| compound | space group | system | theory | remark | result |
|---|---|---|---|---|---|
| Li2MnO2 | P-3m1 | (0001) surface, 5.2 Å film | PBEsol | doubtful | electron affinity 1.6 eV |
| orthorhombic CoB (100) surface | Pnma, No. 62 | 10.2 Å film | PBEsol | - | mean nearest-neighbor separation 1.929 Å; slab thickness d between the centres of the outermost atoms 9.092 Å; minimum interatomic distance 1.806 Å |
| monoclinic TiPdSi₂ (010) surface | P2₁/m, No. 11 | 7.0 Å film | WC | - | E_surf 1.6 J m⁻² |
| trigonal VSe₂ | P3̄m1, No. 164 | point defect As_{Se}, under +1.5% of biaxial strain in the (0001) plane, 1 in 16 | r²SCAN | - | density of states within about 0.4 eV of the Fermi energy 0.507 states/eV per atom; DOS spin polarization near EF 9.37 %; maximum site-projected spin moment 1.243 Bohr magnetons |
| trigonal Hf₂S₂TeSe | P3m1, No. 156 | - | PBE+D3(BJ) | - | lattice parameter along the a axis 3.691 Å; unit-cell edge length c 24.35 Å |
| monoclinic FeAs₄ (001) surface | C2/c, No. 15 | 20.7 Å film | r²SCAN | doubtful | work function φ 5.0 eV |
| rock-salt TiN | Fm-3m | (001) surface, 6.4 Å film | CHGNet 0.3.0 (machine-learned potential) | - | E_surf 0.9 J m⁻² |
| CdZnSnO4 | Pmma | - | PBEsol | - | ΔHf -1.5 eV atom⁻¹ |
| cubic Mg₃CdTe₄ | P4̄3m, No. 215 | - | PBE | - | lattice parameter along the a axis 6.535 Å |
| orthorhombic TiW (010) surface | Cmmm, No. 65 | 9.0 Å film | PBE | doubtful: it includes the strain energy of another functional's geometry | E_surf 2.6 J m⁻² |
| Cd2SSe | P4/mmm | (110) surface, 5.5 Å film | PBEsol | - | ionization potential (IP) 5.3 eV |
| FeIrAl2 | Fm-3m | - | PBEsol | - | magnetization M 0.1 μB/atom |